When Al [I4/mmm] is calculated with r²SCAN-L, the density of states within about 0.4 eV of the Fermi level is 0.368 states/eV per atom.
We ran r²SCAN on orthorhombic Sr<sub>2</sub>Rh<sub>4</sub>BiSb<sub>3</sub> [C222, No. 21] and found that its density of states within about 0.4 eV of the Fermi level is 0.645 states/eV per atom.
When Rh on the Ta site (RhTa) in rhombohedral TaS<sub>2</sub> [R-3m, No. 166] (1 of 8 replaced) is calculated with DFT-LDA, the density of states within about 0.4 eV of the Fermi level is 0.450 states/eV per atom.
When a neutral Pd vacancy (site 3 of 4) in MgHf2Pd9 [P4/mmm] (24-atom cell) is calculated with r²SCAN+SOC, the density of states within about 0.4 eV of the Fermi level is 0.430 states/eV per atom.